Formula	Case	Method	Remark	Result
MoH* + H* → Mo* + H2* step on the Si-terminated (110) facet of Mo3Si	-	rev-vdW-DF2	this method puts whole depositions too far uphill	surface reaction energy ΔE, each adsorbate in its own cell 0.11 eV
Nb(110) with 3.3×10¹⁴ cm⁻² Cl adsorbed on the terrace	etch step *NbCl2 + *Cl → NbCl3(g) (the Nb is an adatom, and takes Cl from the terrace), 1.23 nm² cell	rev-vdW-DF2//r²SCAN+rVV10	not checked against measurements	reaction energy excluding product desorption 0.46 eV; reaction energy to the most stable adsorbed product state found 0.24 eV
bare Ru(0001) surface	reaction [C5H7O2]* + Ru(dmbd)(CO)3 → [C5H7O2]Ru(dmbd)(CO)2* + CO (Ru(dmbd)(CO)3 = tricarbonyl(2,3-dimethylbutadiene)ruthenium) at a full inhibitor layer of acetylacetone (enol) (bound by Hacac → C5H7O2* + ½ H2; 2.5 per nm²), less one molecule per cell,, 1.57 nm² cell	rev-vdW-DF2//r²SCAN+rVV10	not checked against measurements; other bonds change too	overall energy change of reaction from isolated reactants to isolated products 0.67 eV
adsorbed SiCl + adsorbed H → adsorbed HCl + adsorbed Si over Ni(111)	-	rev-vdW-DF2	not checked against measurements	surface reaction energy ΔE, each adsorbate in its own cell 1.71 eV
CHNH2* dissociation to CHNH* and H* on the Mo/N termination of β-Mo2N(001)	-	RPBE//rev-vdW-DF2	not checked against measurements	surface reaction energy ΔE, each adsorbate in its own cell -0.48 eV
MoO3* dissociation to MoO2* + O* at the (111) surface of molybdenum	-	RPBE//rev-vdW-DF2	this method puts whole depositions too far uphill	surface reaction energy ΔE, each adsorbate in its own cell 0.85 eV
the reaction CH3N(CH2)NH2* → CH3N(CH)NH2* + H* on Rh(111)	-	RPBE//rev-vdW-DF2	not checked against measurements	surface reaction energy ΔE, each adsorbate in its own cell 0.04 eV
Ru(0001) surface covered by disordered RuO2 with 3.8 OH/nm² (Ru native-oxide model)	reaction O-H* + WF6 → O-WF5* + HF, 1.57 nm² cell	optB88-vdW//r²SCAN+rVV10	not checked against measurements; its electronic state is in doubt; one patch of a glass that a learned potential made; other bonds change too	E(adsorbed products) − E(separated reactants) -0.22 eV; overall energy change of reaction from isolated reactants to isolated products -0.18 eV; desorption energy of the gaseous by-product 0.04 eV
the reaction Al(Me-amd)Cl2* → AlCl2* + Me-amd* on Al-terminated RuAl(100)	Me-amd: N,N'-dimethylacetamidinate	optB88-vdW//rev-vdW-DF2	this method puts whole depositions too far uphill	surface reaction energy ΔE, each adsorbate in its own cell 0.40 eV
CH3NH2* → CH3NH* + H* on the Al-terminated Al3Ti(110) surface	-	rev-vdW-DF2	not checked against measurements	surface reaction energy ΔE, each adsorbate in its own cell -0.30 eV
bare IrO2(110) surface	etch step HBr(g) → Br (on 1 Ir) + H (on 1 O) (HBr splitting its H-Br bond, starting over Ir and O), 1.20 nm² cell	r²SCAN+rVV10	not checked against measurements	ΔE_rxn (separated reactants → product) -3.19 eV
α-cristobalite SiO2(101) with 4.9 F per nm²	etch step (*O)SiF3 + *Si-F → *O-*Si + SiF4(g) (SiF4 leaving, with a neighbour's F; once the site has reacted with 2 HF), 1.63 nm² cell	ωB97M-V//r²SCAN+rVV10 with a CCSD(T) cluster correction	not checked against measurements	reaction energy excluding product desorption 2.69 eV
hydroxylated monoclinic HfO2(-111), with 2.3 terminal OH and 2.3 bridging OH per nm²	reaction O-H* + MoF6 → O-MoF5* + HF (first ligand exchange), 1.31 nm² cell	RPBE//r²SCAN+rVV10	not checked against measurements	reaction energy from separated reactants to separated products, best site found -0.67 eV
the reaction CCCC* → CCC* + C* on Si-terminated CoSi2(111)	-	optB88-vdW//rev-vdW-DF2	not checked against measurements; the surface itself rearranges	surface reaction energy ΔE, each adsorbate in its own cell 1.35 eV
bare amorphous Al2O3	reaction MoCl5 → MoCl4* + Cl*, 1.11 nm² cell	rev-vdW-DF2//r²SCAN+rVV10	not checked against measurements; one patch of a glass that a learned potential made	E(adsorbed products) − E(separated reactants) -2.90 eV
elementary step AlH(CH3)2* → AlH(CH3)* + CH3* on θ-CuAl2(001) with Al termination	-	r²SCAN+rVV10//rev-vdW-DF2	this method puts whole depositions too far uphill	surface reaction energy ΔE, each adsorbate in its own cell 0.03 eV
dissociation of adsorbed cyclo[CH2CH2CH2CH2CH2CH2] into cyclo[CH2CH2CH2CH2CH2CH]* and H* on N/Ti-terminated TiN(100)	-	RPBE//rev-vdW-DF2	not checked against measurements	surface reaction energy ΔE, each adsorbate in its own cell 1.26 eV
CH3NC* dissociation to CH2NC* + H* at the (111) surface of iridium	-	RPBE//rev-vdW-DF2	not checked against measurements	surface reaction energy ΔE, each adsorbate in its own cell 0.46 eV
the reaction HF* → F* + H* on Si-terminated PtSi(011) (axes b < a < c)	-	optB88-vdW//rev-vdW-DF2	not checked against measurements	surface reaction energy ΔE, each adsorbate in its own cell -2.24 eV
otherwise H-terminated Si(001)-(2×1) with nonrebonded SB steps	reaction Si2H5* + H* → SiH2* + SiH4(g) (elimination from an adsorbed fragment; the group's SiH3 leaves with the other site's H) at two neighbouring atoms of a step's edge (Si-Si2H5 and Si-H), 4.73 nm² cell	rev-vdW-DF2//r²SCAN+rVV10	not checked against measurements	reaction energy including product desorption 1.09 eV; surface reaction energy excluding product desorption 2.25 eV
borophosphosilicate glass with three B and two P to 14 Si (modelled as Si28B6P4O75)	reaction Si-O + H2 → Si-H + H-O of one molecule with one Si-O bond, at one 1.61 Å bond picked as typical, with the attacked Si bonded to 4 O, and the leaving O to 2 Si at an angle of 137° to the bond	rev-vdW-DF2 on r²SCAN+rVV10 geometries	the same calculation in r2SCAN+rVV10 missed its lab check on reaction energies; the glass is a bond-switching model	net reaction energy E_rxn (reference: molecule in vacuum and empty glass matrix, negative values favorable) 1.32 eV
splitting of adsorbed SiBr3 into adsorbed SiBr2 and one bromine adatom on the silicon-terminated (210) face of TiSi (axis lengths b < c < a)	-	rev-vdW-DF2	not checked against measurements	surface reaction energy ΔE, each adsorbate in its own cell -0.23 eV
clean C54-TiSi2(001)	reaction [C4H9S]* + HfCl4 → Cl* + [C4H9S]HfCl3 at a full inhibitor layer of butanethiol (bound by BuSH → C4H9S* + H*; 5.1 per nm²), 1.57 nm² cell	rev-vdW-DF2//r²SCAN+rVV10	not checked against measurements; other bonds change too; the slab has a lower form	E(adsorbed products) − E(separated reactants) 0.57 eV; overall energy change of reaction from isolated reactants to isolated products 1.03 eV
bare silicon (001) wafer surface, 2×1 reconstructed	reaction Si3H8(g) → SiH(SiH3)2* + H* (dissociative adsorption; SiH(SiH3)2 goes to the Ge atom and H to the Si atom) at neighbouring atoms of two dimers in one row (bare Si and bare Ge), 2.36 nm² cell	r²SCAN+rVV10	not checked against measurements; a state with two lone dangling bonds may have a lower, spin-polarized form	reaction energy ΔE, separated reactants → product -2.15 eV
step in which adsorbed NiCl2 and adsorbed H react to give adsorbed NiCl and adsorbed HCl on Al/Ni-terminated NiAl(110)	-	RPBE//rev-vdW-DF2	this method puts whole depositions too far uphill	surface reaction energy ΔE, each adsorbate in its own cell 1.00 eV
the reaction chd* → cyclo[CH2CHCHCHCHCH]* + H* on Si-terminated tetragonal MoSi2(112)	chd: 1,3-cyclohexadiene	optB88-vdW//rev-vdW-DF2	not checked against measurements	surface reaction energy ΔE, each adsorbate in its own cell 0.08 eV
the reaction Al(acac)(CH3)* → Al(acac)* + CH3* on Al/Rh-terminated RhAl(110)	acac: acetylacetonate	RPBE//rev-vdW-DF2	this method puts whole depositions too far uphill	surface reaction energy ΔE, each adsorbate in its own cell -0.59 eV
amorphous Si2N2O network	reaction Si-N + HBr → Si-Br + H-N of one molecule with one Si-N bond, at one 1.78 Å bond picked as typical, with the attacked Si bonded to 1 O and 3 N, and the leaving N to 3 Si at angles of 123° and 123° to the bond	r²SCAN+rVV10	this method missed its lab check on reaction energies; a learned potential made the glass; the molecule splits at another bond first; the attacked bond doesn't fully break	net reaction energy E_rxn (reference: molecule in vacuum and empty glass matrix, negative values favorable) 1.89 eV
reaction Ta((CH3)3CNH)(NH)* → Ta((CH3)3CNH2)N* on N-terminated ε-TaN(10-11)	-	optB88-vdW//rev-vdW-DF2	this method puts whole depositions too far uphill	surface reaction energy ΔE, each adsorbate in its own cell 0.47 eV
formation of CH3NCCH* and H* from adsorbed CH3NCCH2 on (010)-oriented ScSi with Sc/Si surface termination (Miller indices for c < a < b)	-	optB88-vdW//rev-vdW-DF2	not checked against measurements	surface reaction energy ΔE, each adsorbate in its own cell -0.21 eV
bare W(110) surface	reaction [C4H11OSi]* + Hf(NMe2)4 → NMe2* + [C4H11OSi]Hf(NMe2)3* (Hf(NMe2)4 = tetrakis(dimethylamido)hafnium) at a full inhibitor layer of methoxytrimethylsilane (bound by SiMe3(OMe) → SiC4H11O* + ½ H2; 2.7 per nm²), 1.48 nm² cell	rev-vdW-DF2//r²SCAN+rVV10	not checked against measurements	E(adsorbed products) − E(separated reactants) 0.92 eV
scission of surface-bound CH2C into surface-bound CH2 and a carbon adatom on the Si termination of Mo5Si3(110)	-	optB88-vdW//rev-vdW-DF2	not checked against measurements	surface reaction energy ΔE, each adsorbate in its own cell 0.78 eV